DFT results

## amorphous 3:2:1 indium-gallium-zinc oxide, In atom (neighbours O at 2.10, 2.11, 2.14, 2.19, 2.20 and 2.33 Å; nearest metal Ga at 3.01 Å; 4.39 Å from the defect) at interstitial H (charge 0; as H on metal; nearest metals Zn at 1.7 Å, Zn at 2.3 Å, Ga at 2.9 Å, Ga at 3.2 Å and Ga at 3.3 Å)
HSE06 on r²SCAN geometries results
remark: a learned potential made the glass; the structure isn't a minimum in HSE06; this method's Ga and In couplings were 30 to 70% too small in two measured radicals; the isotropic part lacks core polarization; this form is never the stable one in HSE06
isotropic hyperfine parameter a for In-115: 18.1 MHz
smallest-magnitude principal value of the ¹¹⁵In hyperfine tensor: 13.9 MHz
intermediate-magnitude principal value of the ¹¹⁵In hyperfine tensor: 14.7 MHz
¹¹⁵In HFCC (largest-magnitude principal component): 25.7 MHz

## non-crystalline In-Zn oxide of metal composition In:Zn = 1:5, In atom (neighbours O at 2.08, 2.17, 2.18, 2.23, 2.26 and 2.31 Å; nearest metal Zn at 2.85 Å; 4.32 Å from the defect) at an O vacancy (charge +1; the missing O was bonded to 2 In and 2 Zn; nearest metals Zn at 2.0 Å, In at 2.3 Å, Zn at 2.5 Å, In at 2.9 Å and Zn at 3.3 Å)
r2SCAN meta-GGA results
remark: not checked against measurements; a learned potential made the glass; it may ionize in a larger cell; this method's Ga and In couplings were 30 to 70% too small in two measured radicals; the isotropic part lacks core polarization; this form is never the stable one in HSE06
isotropic hyperfine parameter a for In-115: 197 MHz
smallest-magnitude principal value of the ¹¹⁵In hyperfine tensor: 196 MHz
intermediate-magnitude principal value of the ¹¹⁵In hyperfine tensor: 196 MHz
¹¹⁵In HFCC (largest-magnitude principal component): 200 MHz

## amorphous In-Ga-Zn oxide (In:Ga:Zn = 2:1:3), In atom (neighbours O at 2.13, 2.14, 2.18 and 2.20 Å; nearest metal Zn at 3.16 Å; 2.08 Å from the defect) with the most spin in its sphere at an O vacancy (charge +1; the missing O was bonded to 2 In and 2 Zn; nearest metals Zn at 2.0 Å, In at 2.1 Å, In at 2.4 Å, Zn at 2.8 Å and In at 3.4 Å)
LAK on r²SCAN geometries results
remark: not checked against measurements; a learned potential made the glass; it may ionize in a larger cell; the isotropic part lacks core polarization; this form is never the stable one in HSE06
isotropic hyperfine parameter a for In-115: 4092 MHz
smallest-magnitude principal value of the ¹¹⁵In hyperfine tensor: 4021 MHz
intermediate-magnitude principal value of the ¹¹⁵In hyperfine tensor: 4027 MHz
¹¹⁵In HFCC (largest-magnitude principal component): 4228 MHz

## amorphous 1:4:1 indium-gallium-zinc oxide, In atom (neighbours O at 2.04, 2.08, 2.15, 2.19 and 2.38 Å; nearest metal Ga at 3.11 Å; 4.35 Å from the defect) at an O vacancy (charge +1; the missing O was bonded to 1 In and 2 Ga; nearest metals Ga at 1.8 Å, Ga at 1.9 Å, In at 2.2 Å, Ga at 3.0 Å and Ga at 3.2 Å)
r2SCAN meta-GGA results
remark: not checked against measurements; a learned potential made the glass; this method's Ga and In couplings were 30 to 70% too small in two measured radicals; the isotropic part lacks core polarization; this form is never the stable one in HSE06
isotropic hyperfine parameter a for In-115: 71.6 MHz
smallest-magnitude principal value of the ¹¹⁵In hyperfine tensor: 70.5 MHz
intermediate-magnitude principal value of the ¹¹⁵In hyperfine tensor: 71.2 MHz
¹¹⁵In HFCC (largest-magnitude principal component): 73.2 MHz

## low-density a-InGaZnO₄ (ρ = 4.75 g/cm³), In atom (neighbours O at 2.09, 2.17, 2.19, 2.32, 2.34 and 2.38 Å; nearest metal Ga at 2.99 Å; 5.09 Å from the defect) at an O vacancy holding one H (charge 0; as H on metal; the missing O was bonded to 2 In and 1 Zn; nearest metals Zn at 1.7 Å, In at 2.3 Å, In at 2.4 Å, Ga at 3.2 Å and Ga at 3.7 Å)
r2SCAN meta-GGA results
remark: not checked against measurements; a learned potential made the glass; this method's Ga and In couplings were 30 to 70% too small in two measured radicals; the isotropic part lacks core polarization; this form is never the stable one in HSE06
isotropic hyperfine parameter a for In-115: 150 MHz
smallest-magnitude principal value of the ¹¹⁵In hyperfine tensor: 145 MHz
intermediate-magnitude principal value of the ¹¹⁵In hyperfine tensor: 146 MHz
¹¹⁵In HFCC (largest-magnitude principal component): 159 MHz

## amorphous 3:1:2 indium-gallium-zinc oxide, In atom (neighbours O at 2.10, 2.11, 2.14, 2.19 and 2.33 Å; nearest metal Zn at 2.90 Å; 1.91 Å from the defect) at an O vacancy (charge +1; the missing O was bonded to 2 In, 1 Ga and 1 Zn; nearest metals In at 1.7 Å, In at 1.9 Å, Ga at 2.2 Å, Zn at 3.0 Å and Ga at 3.4 Å)
HSE06 on r²SCAN geometries results
remark: not checked against measurements; a learned potential made the glass; it may ionize in a larger cell; this method's Ga and In couplings were 30 to 70% too small in two measured radicals; the isotropic part lacks core polarization; this form is never the stable one in HSE06
isotropic hyperfine parameter a for In-115: 1011 MHz
smallest-magnitude principal value of the ¹¹⁵In hyperfine tensor: 961 MHz
intermediate-magnitude principal value of the ¹¹⁵In hyperfine tensor: 964 MHz
¹¹⁵In HFCC (largest-magnitude principal component): 1107 MHz

## non-crystalline In-Ga oxide of metal composition In:Ga = 1:1, In atom (neighbours O at 2.05, 2.07, 2.08, 2.21 and 2.23 Å; nearest metal In at 2.94 Å; 4.87 Å from the defect) at an O vacancy holding two H (charge +1; as H2; the missing O was bonded to 1 In and 2 Ga; nearest metals Ga at 1.8 Å, In at 2.1 Å, Ga at 3.0 Å, Ga at 3.0 Å and Ga at 3.2 Å)
r2SCAN meta-GGA results
remark: not checked against measurements; a learned potential made the glass; it may ionize in a larger cell; this method's Ga and In couplings were 30 to 70% too small in two measured radicals; the isotropic part lacks core polarization; this form is never the stable one in HSE06
isotropic hyperfine parameter a for In-115: 182 MHz
smallest-magnitude principal value of the ¹¹⁵In hyperfine tensor: 179 MHz
intermediate-magnitude principal value of the ¹¹⁵In hyperfine tensor: 180 MHz
¹¹⁵In HFCC (largest-magnitude principal component): 187 MHz

## amorphous 5:1:6 indium-gallium-zinc oxide, In atom (neighbours O at 2.07, 2.15, 2.17, 2.20, 2.28 and 2.30 Å; nearest metal Zn at 2.90 Å; 3.91 Å from the defect) at interstitial H (charge 0; as H on metal; nearest metals Zn at 1.6 Å, Zn at 1.8 Å, Zn at 2.4 Å, Zn at 3.2 Å and Zn at 3.3 Å)
LAK on r²SCAN geometries results
remark: a learned potential made the glass; the structure isn't a minimum in HSE06; the isotropic part lacks core polarization; this form is never the stable one in HSE06
isotropic hyperfine parameter a for In-115: -40.7 MHz
smallest-magnitude principal value of the ¹¹⁵In hyperfine tensor: -40.1 MHz
intermediate-magnitude principal value of the ¹¹⁵In hyperfine tensor: -40.5 MHz
¹¹⁵In HFCC (largest-magnitude principal component): -41.7 MHz